Computed values

r2SCAN run on OV⁰ in 3C-SiC with side C+C+C at (+2, +2, −2)% strain finished: 0–0 transition energy = 1.084 eV, electron–phonon coupling strength (Huang–Rhys factor S) = 1.51, z component of the Stark dipole = -2.05 D
PBE run on hBN containing C_B defects at (1,-1) and (1,1) and C_N defects at (0,0) and (1,0) finished: 0–0 transition energy = 1.955 eV, electron–phonon coupling strength (Huang–Rhys factor S) = 2.60, linear Stark shift dipole moment = 15.4 D, triplet level above the ground state = 1.54 eV